First-principles data

When the reaction RuO(dmpd)* → Ru(dmpd)* + O* on Ru(10-11) (dmpd: 2,4-dimethylpentadienyl) is calculated with non-spin-polarized r2SCAN+rVV10//rev-vdW-DF2 (remark: the same calculation in rev-vdW-DF2 missed its lab check; these minima needn't be the lowest), the E_TS − E_min, with min the local minimum just before the transition state is 0.043 eV and the barrier of the reverse reaction from the nearest minimum on the product side of the transition state is 0.157 eV.
When acetic acid adsorbed on bare α-quartz SiO2(0001), closed by siloxane bridges (not dissociated, surface concentration 0.70E14 cm-2) is calculated with RPA+rSE@PBEsol//r2SCAN+rVV10 (remark: not checked against measurements), the ΔE_ads (negative means binding) is -0.34 eV.
When polar orthorhombic ZrO2 (space group 29) with cation-site Ba at 3.12% and compensating O vacancies on 1.56% of the O sublattice ((111) film, +3% biaxial strain, Zr31BaO63 SQS cell, single domain, axis 1 = long axis, axis 3 ∥ P (fluorite reference)) is calculated with LDA (remark: not checked against measurements), the elastic constant C11 is 284 GPa, the elastic constant C22 is 340 GPa, the elastic constant C33 is 345 GPa, the elastic constant C23 is 106 GPa, the elastic constant C13 is 84 GPa and the elastic constant C12 is 104 GPa.
When the anatase polymorph of TiO2 with substitution of 1 Ti by Sb and 1 O by N in every 8 formula units (lowest-energy ordering found, mechanically free, monoclinic Cm, ideal anatase axes chosen so that a ≤ b) is calculated with r2SCAN+rVV10 (remark: this method missed its lab check), the soft TO mode frequency for E ∥ a is 258 cm⁻¹, the soft-mode frequency (E ∥ b) is 259 cm⁻¹, the soft-mode wavenumber along c is 323 cm⁻¹, the soft-mode dielectric strength normalised to the sum over all polar phonons (E ∥ a) is 0.49, the fraction of the b-axis ionic permittivity due to the soft mode is 0.46 and the soft-mode dielectric strength normalised to the sum over all polar phonons (E ∥ c) is 0.24.
When solid Sn(C4H10Se)2Cl4 (C4H10Se has SMILES CC[Se]CC) (molecular solid crystallizing in P21/c, primitive cell containing 2 formula units) is calculated with rev-vdW-DF2 (remark: this method missed its lab check on differences between like compounds; melting and decomposition are ignored; this method overstates metal-organics' vapor pressures, on average over tenfold; this functional's sublimation energies depend on the pseudopotentials), the log10 vapour pressure (Pa) at 25 °C is -8.7, the log10 vapour pressure (Pa) at 175 °C is 0.5, the log10 vapour pressure (Pa) at 225 °C is 2.3, the log10 vapour pressure (Pa) at 275 °C is 3.7 and the temperature at which the vapour pressure of the solid reaches 1 Torr is 494 K.
When a Pca2_1 HfO2 (001) slab in vacuum (2 cation layers) (polar axis: c, cell area: 26 Å², H2O uptake: 2 per face per cell, face labels: as-cut polarization) is calculated with LDA on r2SCAN+rVV10 geometries (remark: not checked against measurements; the film left that phase as it relaxed, and what it became depends on the search), the surface excess energy per unit area relative to the parent crystal and gaseous H2O at 0 K, averaged over both sides is -0.587 J m⁻² and the energy with respect to the bulk monoclinic (P21/c) phase and isolated H2O at 0 K is -431.5 meV per cation.
When TiSi2(001) (Strukturbericht C54, clean surface) is calculated with RPBE on r2SCAN+rVV10 geometries (remark: the thin slab distorts; the surface is metastable, as it has a lower form), the WF is 3.66 eV.
When one impact of a neutral 8 eV He atom on bare (100) face of W (incident along the normal, on a line that passes 1.21 Å from W at the top and 1.58 Å from W at the top, slab at 0 K) is calculated with r2SCAN molecular dynamics (remark: one trajectory, not a mean), the d_max(He) below the top atom of the target (negative above it) is -0.45 Å, the nearest approach of the impinging particle to any tungsten atom is 1.36 Å and the maximum recoil energy of any W target atom is 0.49 eV.
We ran ωB97X-D3(BJ) on the transition state of the gas-phase reaction Si(OCH3)3(CH2CH2CH3) + Si(OH)2(OSiH3)2 → Si(OCH3)2(CH2CH2CH3)(OSi(OH)(OSiH3)2) + CH3OH (singlet path; second reactant: a molecular model of a geminal silanol; surface modeled: silica) and found that its H-O distance (forming bond) is 1.14 Å and its Mayer bond order of the developing hydrogen–oxygen bond is 0.55.
When the surface reaction CCH2CHC* + O* ⟶ CCHCHC* + OH* on the Ir(211) slab is calculated with harmonic transition-state theory on rev-vdW-DF2 (remark: this method missed its lab check on barriers), the log10 of the site-normalized forward rate constant in s⁻¹ at unit coverages, 200 °C is 1.0, the log10 of the site-normalized forward rate constant in s⁻¹ at unit coverages, 300 °C is 3.1, the log10 of the site-normalized forward rate constant in s⁻¹ at unit coverages, 400 °C is 4.6 and the common logarithm of the rate constant of the back reaction in s⁻¹ per site, at 300 °C and unit coverages is 3.0.
We ran LAK on r2SCAN geometries on an H atom (of a hydroxyl; nearest O at 0.972 and 2.46 Å; its O has In at 2.24 Å (which has 5 O), In at 2.31 Å (6 O), In at 2.44 Å (5 O)) at interstitial H (charge -1; as a hydroxyl; nearest metals In at 2.6 Å, In at 2.7 Å, In at 2.7 Å, In at 3.2 Å and In at 3.2 Å) in amorphous In2O3 (a-In2O3) (remark: such values missed their lab check, which had only other elements; a learned potential made the glass; it may ionize in a larger cell; metals trap two of the electrons, and in HSE06 such forms are almost never as stable as charge +1; includes a lasting rearrangement of the glass) and found that its ²H NMR quadrupolar coupling parameter C_Q is 0.284 MHz and its η_Q is 0.03.
When the perovskite modification of SrTiO3 ((001) film clamped to the lattice of SrNbO3, space group Ima2, pseudocubic axes a ≤ b, single domain at 0 K and fixed strain) is calculated with LDA (remark: the same calculation in r2SCAN+rVV10 missed its lab check; the cell is polar, so this may be a frozen ferroelectric's response; omits the quantum motion that keeps real SrTiO3 non-polar), the out-of-plane dielectric constant between fields of ±1 MV/cm is 57.6, the out-of-plane induced polarization at 1 MV/cm is 5.02 μC/cm2 and the dielectric energy storage density under a field of 1 MV/cm perpendicular to the film is 2.48 J/cm³.
When the reaction Al(N(CH3)2)Cl* → AlCl* + N(CH3)2* on Al-terminated θ-CuAl2(001) is calculated with harmonic transition-state theory on rev-vdW-DF2 (remark: this method missed its lab check on barriers; the surface itself rearranges; a lower minimum than the products' lies just after the saddle), the common logarithm of the rate constant of the back reaction in s⁻¹ per site, at 300 °C and unit coverages is 9.9.
When the gas-phase ion-pair formation e⁻ + Al(EtCp)Me2 → Al(EtCp)Me⁺ + CH3⁻ + e⁻ is calculated with ωB97M-V//ωB97X-D3(BJ) (remark: not checked against measurements), the thermodynamic threshold (T = 0 K) is 8.11 eV.
When cobalt [P63/mmc, no. 194] (hydrostatic stress fixed at σ_h = 2 GPa, tensile) is calculated with PBEsol, the unit-cell parameter a is 2.464 Å and the cell parameter along the c axis is 3.980 Å.
When gallium on a rhenium site at an I2-type (0001) stacking fault in rhenium [P63/mmc, no. 194] is calculated with r2SCAN, the gallium Bader net charge at the nearest site to the fault plane is 0.24 e, the d_NN(Ga), site closest to fault plane is 2.775 Å, the Bader charge of Ga far from the fault is 0.16 e, the d_NN(Ga) far from the fault is 2.751 Å and the relaxation volume far from the fault is -0.3 Å³.
We ran RPBE on r2SCAN geometries on dissolved Cu in Zr [P63/mmc] (remark: the same calculation in r2SCAN missed its lab check on differences between solutes) and found that its equilibrium E_a for diffusion via vacancies, from the ground-state site is 2.73 eV.
We ran PBE0-D3(BJ)//ωB97X-D3(BJ) on the gas-phase dissociative ionization e⁻ + SiH2FBr → SiH2Br⁺ + F + 2 e⁻ (remark: not checked against measurements) and found that its thermodynamic threshold (T = 0 K) is 14.13 eV.
When a Zn atom (neighbours O at 1.88, 1.98, 2.00 and 2.01 Å; nearest metal Ga at 2.92 Å; 2.54 Å from the defect) at an O vacancy holding two H (charge +1; as two H on metals; the missing O was bonded to 1 In and 3 Zn; nearest metals Zn at 1.8 Å, Zn at 1.9 Å, Zn at 2.1 Å, In at 2.6 Å and Ga at 3.2 Å) in amorphous In-Ga-Zn oxide (In:Ga:Zn = 1:1:4) is calculated with LAK on r2SCAN geometries (remark: a learned potential made the glass; the isotropic part lacks core polarization; this form is never the stable one in HSE06), the isotropic value of the ⁶⁷Zn hyperfine A tensor is -6.8 MHz, the ⁶⁷Zn hyperfine principal value (smallest in magnitude) is -6.4 MHz, the ⁶⁷Zn hyperfine principal value (intermediate in magnitude) is -6.8 MHz and the largest-magnitude ⁶⁷Zn A-tensor principal component is -7.2 MHz.
We ran RPBE on Al diffusion along the Σ5(310)[001] STGB in fcc Cu (remark: the same calculation in r2SCAN missed its lab check) and found that its E_a along [001], with any defect formation energy included is 0.70 eV.
We ran RPBE ΔSCF on r2SCAN+rVV10 geometries on a C atom (bonded to 2 H, C and I) of intact adsorbed EtI on bare Mo(110) (coverage 0.89 per nm²) (remark: its lab check passed, but had no case like this; at best metastable, as a reacted form is lower) and found that its Fermi-referenced C 1s XPS binding energy calibrated to a single measured peak is 283.78 eV.
When the initial uptake of MoO2Br2 after the inhibitor aniline (100 Pa; a layer with a one-molecule gap in each cell wherever it stays) on clean TiN(100) vs. a-SiO2 with 4.1 OH/nm² (precursor pressure at the surface 10 Pa) is calculated with transition-state theory on r2SCAN+rVV10 (no better than guessing on published processes) (remark: this method missed its lab check on sticking probabilities; first steps on ideal surfaces, not a film's selectivity; one patch of a glass that a learned potential made; the limits are for a further step that takes 1 s or no time; the slab has a lower form; this approach missed its lab check on selectivity; uptake on TiN(100) may be too high), the lower-bound log₁₀ uptake-rate ratio, TiN(100)/SiO2, at 250 °C is 2.2, the lower-bound log₁₀ uptake-rate ratio, TiN(100)/SiO2, at 400 °C is 2.8, the lower-bound log₁₀ uptake-rate ratio, TiN(100)/SiO2, at 550 °C is 3.2, the log10(r_TiN(100)/r_SiO2) upper bound (250 °C) is 4.6, the log10(r_TiN(100)/r_SiO2) upper bound (400 °C) is 4.7 and the log10(r_TiN(100)/r_SiO2) upper bound (550 °C) is 4.7.
When HMe-amd adsorbed on Ru/Si-terminated CsCl-type RuSi(110) (HMe-amd: N,N'-dimethylacetamidine) is calculated with rev-vdW-DF2 (remark: this method missed its lab check), the binding energy to the surface (negative if bound) is -1.33 eV and the E_form (ref. CH4(g), NH3(g), H2(g)) is 3.22 eV.
We ran r2SCAN-D4//ωB97X-D3(BJ) on the gas-phase dissociative ionization e⁻ + GaH(NMe2) → GaH⁺ + NMe2 + 2 e⁻ (remark: not checked against measurements) and found that its thermodynamic threshold (T = 0 K) is 10.04 eV.
We ran HSE06 on r2SCAN geometries on a Zn atom (bonded to 4 O; to 3 O without the defect; 3.98 Å from the defect) at an O vacancy (charge 0; the missing O was bonded to 1 Ga and 3 Zn; nearest metals Zn at 1.4 Å, Zn at 1.6 Å, Zn at 2.0 Å, Ga at 2.5 Å and Zn at 2.9 Å) in amorphous In-Ga-Zn-O (In:Ga:Zn = 1:3:6) (remark: such values missed their lab check; a learned potential made the glass) and found that its ⁶⁷Zn quadrupole coupling constant (C_Q) is 41.3 MHz.
We ran ωB97X-D3(BJ) on gaseous IrCl3(OH) (name: trichloro(hydroxo)iridium) and found that its stockholder (Hirshfeld) charge on Ir is 0.41 e, its minimum Hirshfeld atomic charge q(Cl) is -0.13 e, its maximum Hirshfeld partial charge among the Cl atoms is -0.07 e, its total Hirshfeld charge on the hydroxido ligand is -0.09 e, its spin population (Hirshfeld) of the iridium atom is 1.90 and its lowest spin population on an individual chlorine atom from Hirshfeld analysis is 0.21.
When the reaction MoNBr* → MoN* + Br* on Mo/N-terminated β-Mo2N(001) is calculated with rev-vdW-DF2 (remark: this method missed its lab check; the saddle has no imaginary mode on a rigid slab), the transition-state energy relative to the adsorbed reactant is 0.65 eV.
We ran transition-state theory on rev-vdW-DF2//r2SCAN+rVV10 on aniline adsorbed on amorphous InGaZnO4 surface bearing 6.9 OH groups per nm² (A = 1.16 nm², P = 10 Pa) (remark: not checked against measurements; one patch of a glass that a learned potential made; the slab has a lower form) and found that its log10 of the equilibrium fractional coverage by the intact molecule at 250 °C, ignoring reactions is -5.8.
We ran r2SCAN+rVV10//rev-vdW-DF2 on the reaction chain-C6* → CCCC* + C2* on Ni-terminated δ-Ni2Si(100) (axes b < a < c) (chain-C6: a chain of bare carbon atoms) (remark: not checked against measurements) and found that its ΔE_rxn (species adsorbed separately) is 0.25 eV.
We ran r2SCAN on C trapped at a vacancy of Al in RuAl [Pm-3m] (remark: not checked against measurements; the lone vacancy reconstructs, with one Ru atom moved from its own site to a site of Al) and found that its log₁₀(N_vac/N_host) for a trapped C fraction of 0.5 at T = 100 °C is -14.9, its log₁₀(N_vac/N_host) for a trapped C fraction of 0.5 at T = 400 °C is -8.2 and its log₁₀(N_vac/N_host) for a trapped C fraction of 0.5 at T = 800 °C is -5.1.
We ran transition-state theory on r2SCAN+rVV10 on the reaction Si-C + HF → Si-F + H-C of one molecule with one Si-C bond in OSG network (SiCOH) of composition Si32C16O48H32 whose bridging units are 25% CH2 (one site picked for a low-lying TS, d(Si–C) = 1.86 Å, attacked Si bound to 2 O + 2 C, leaving C to 2 H + 2 Si, ∠Si–C–X = 105°, 106°, 126°) (remark: not checked against measurements; the glass is a bond-switching model; may be several orders of magnitude too high; no tunnelling or back reaction) and found that its log10 rate coefficient (s⁻¹, molecule already at the bond, 25 °C) is -13.3 and its log₁₀ k_eff (effective rate per bond in s⁻¹, equilibrium with 1 bar gas, 25 °C) is -13.7.
When the gas-phase dissociative ionization e⁻ + ZnMeCl → ZnCl + CH3⁺ + 2 e⁻ is calculated with r2SCAN-D4//ωB97X-D3(BJ) (remark: not checked against measurements), the thermodynamic threshold (T = 0 K) is 13.16 eV.